1. Kr in Im-3m: MVS photon energy at which the absorption coefficient reaches 10 μm⁻¹ 9.598 eV, reflectance R at λ = 589 nm 2.160 %, refractive index at a wavelength of 589 nm 1.345, Im(ñ) at 589 nm 0.000, refractive index at a wavelength of 193 nm 1.415, Im(ñ) at 193 nm 0.000; vs measured: Kr (solid, Fm-3m): refractive index = 1.367 (at 589 nm, 67 K)